{"formula": "AlTi2V", "sg": "Cmcm", "xc": "r2SCAN meta-GGA", "E_f [eV atom⁻¹]": -0.3}
{"formula": "Mo2PdCu", "sg": "I4/mmm", "xc": "r2SCAN meta-GGA", "E_f [eV atom⁻¹]": 0.1}
{"formula": "Ga2N4NiZr", "sg": "Pmmm", "xc": "r2SCAN meta-GGA", "remark": "the magnetic order is undecided", "maximum on-site magnetic moment [Bohr magnetons]": 0.79, "volume magnetization μ0M [T]": 0.07, "Fermi-level spin polarization magnitude [%]": 43}
{"formula": "CoPd3S4", "sg": "P42/m", "xc": "GGA-PBEsol", "shear elastic modulus [GPa]": 28, "Young's modulus E [GPa]": 78}